Calculated properties

Formula & System & Functional & Remark & Result \\
\hline
amorphous TaN with one added Si atom & largest interstitial voids as initial sites, relaxed, arithmetic mean over sites & PBEsol on r2SCAN geometries & the same calculation in r2SCAN missed its lab check; a learned potential made the glass; the glass settled further at some sites; a lower path may be missing; an estimate, as the glass settled further at some sites; single hops understate the barrier to diffusion & saddle-point solution energy of the lowest-barrier hop vs. bulk Si 1.95 eV \\
an extra B atom in amorphous Ru80P20 & relaxed from the largest voids, mean over sites & r2SCAN & not checked against measurements; a learned potential made the glass; some hops end in hardly any well & saddle-point solution energy of the lowest-barrier hop vs. bulk B 0.52 eV \\
amorphous Ni$_{55}$W$_{45}$ with one added K atom & largest interstitial voids as initial sites, relaxed, arithmetic mean over sites & r2SCAN & not checked against measurements; a learned potential made the glass; other atoms move most in some hops & saddle-point solution energy of the lowest-barrier hop vs. bulk K 7.56 eV \\